At the r2SCAN meta-GGA level, cubic copper gallium titanium selenide Cu₃GaTiSe₄ (No. 215) shows an average volume per atom of 22.8 Å3/atom.

According to r2SCAN meta-GGA, Mn2Ni6H (Fm-3m) has an average volume per atom of 10.2 Å3/atom.

According to HSE06 hybrid DFT, RbWF7 (R3m) has a calculated E_g of 6.53 eV.

At the r2SCAN meta-GGA level, tetragonal intermetallic MnFePd₃ (No. 141) shows a mass per unit volume of 9.93 g/cm³, a cohesive energy (E_coh) of 4.32 eV/atom and a density of states at the Fermi level of 0.44 per eV per atom.

At the r2SCAN meta-GGA level, cubic intermetallic ScAg₃ (No. 221) (spin-restricted) shows an E_form of -0.06 eV/atom.

At the r2SCAN meta-GGA level, rhombohedral manganese iron cobalt silicide MnFe₄CoSi₂ (No. 160) shows a maximum magnetic moment on an individual atom of 2.86 μB, a magnetization of 1.58 T, an absolute value of the spin polarization at E_F of 5 % and an energy gain of the FM state over the most stable alternative spin configuration of 17 meV per magnetic atom.

According to DFT (PBE), cubic intermetallic CeMgAg₂ (No. 225) has a maximum magnetic moment on an individual atom of 0.80 μB, a magnetization of 0.00 T, an absolute value of the spin polarization at E_F of 0.0 % and an energy gain of the FM state over the most stable alternative spin configuration of -8 meV per magnetic atom.

According to DFT (PBE), monoclinic NbO₄Tm has a mass per unit volume of 7.39 g/cm³ and a decomposition energy (negative if stable) of -74 meV per atom.

According to r²SCAN+U, triclinic cesium nickel oxide Cs₄NiO₅ (No. 2) has an E_form of -1.18 eV/atom.

At the rev-vdW-DF2 level, cubic radium chloride RaCl₂ (No. 225) (spin-restricted) shows an average volume per atom of 34.8 Å3/atom.

According to r2SCAN meta-GGA, hexagonal hafnium iridium aluminum silicide Hf₉Ir₃AlSi (No. 194) has a mass per unit volume of 14.00 g/cm³, a decomposition energy (negative if stable) of 113 meV per atom, a cohesive energy (E_coh) of 6.85 eV/atom and a density of states at the Fermi level of 0.71 per eV per atom.

According to r2SCAN meta-GGA, orthorhombic iron ruthenium phosphide FeRuP (No. 62) has an E_form of -0.42 eV/atom.